hafnon (HfSiO$_{4}$), H–P defect pair ($\mathrm{H_{i}}$–$\mathrm{P_{Si}}$), C1 geometry, q = -2 | HSE06 at r2SCAN's lattice (remark: the structure may be metastable in r2SCAN) | shortest H–Si bond length at the defect 1.553 Å | average distance between the defect P atom and 3 neighboring O atoms 1.578 Å
Ge, H–Si defect pair ($\mathrm{H_{i}}$–$\mathrm{Si_{Ge}}$), trigonal C_3v center with net charge -1, cell parameters taken from experiment | r²SCAN (remark: the cell may be too small) | H-Si bond distance at the defect in the 64-site cell with one k-point 1.554 Å | total magnetic moment (spin contribution) 0 μ_B
4H-SiC, H–Cl defect pair ($\mathrm{H_{i}}$–$\mathrm{Cl_{C}}$), 4H polytype, +1 charge state, C1 symmetry | HSE06 at r2SCAN's lattice | H–Si bond length at the defect 1.473 Å
h-BN (space group P6$_{3}$/mmc), H–Si defect pair ($\mathrm{H_{i}}$–$\mathrm{Si_{B}}$), trigonal C_3v center with net charge 0, cell parameters taken from experiment | r²SCAN | H–Si bond length at the defect 1.442 Å | total magnetic moment (spin contribution) 0 μ_B
alpha-quartz SiO$_{2}$ (space group P3$_{2}$21), H–vacancy defect pair ($\mathrm{H_{i}}$–$\mathrm{V_{O}}$), C1 geometry, q = -1 | r²SCAN | H–Si bond length at the defect 1.527 Å | total magnetic moment (spin contribution) 0 μ_B
zinc-blende Si$_{0.5}$Ge$_{0.5}$, H–Sn defect pair ($\mathrm{H_{i}}$–$\mathrm{Sn_{Ge}}$), ordered alloy, charge state -1, C_3v symmetry | PBEsol at r2SCAN's lattice (remark: the cell may be too small) | H-Si bond distance at the defect in the 64-site cell with one k-point 1.627 Å
Si, H–vacancy defect pair ($\mathrm{H_{i}}$–$\mathrm{V_{Si}}$), C3v-symmetric defect, net charge -1 | RPBE at r2SCAN's lattice (remark: the ground state's spin is unsure) | H-Si bond distance at the defect in the 64-site cell with one k-point 1.507 Å
HfZrO4 (space group Pc), Si on Hf's site next to interstitial H, polar orthorhombic phase, Hf and Zr in alternate (001) planes, charge -1, C1 symmetry | HSE06 at r2SCAN's lattice | H–Si bond length at the defect 1.404 Å